Simulation summary

HgZn₂S₃ (P6₃mc) was studied in HSE, where its energy of formation equals -0.67 eV per atom.

Within GGA-PBEsol, LiBiS₂ (R3̄m) ((0001) plane strained biaxially by -1.5%) is found to have a volume of 20.4 Å³ per atom.

Within HSE, Cs₂MoOF₅ (I4mm) ((001) plane strained biaxially by -2.4%) is found to have a strain normal to the (001) plane of 2.547 %.

Within rVV10, C₃BrN (P2₁/m) (pressurized to 3 GPa) is found to have a calculated smallest direct gap of 2.961 eV.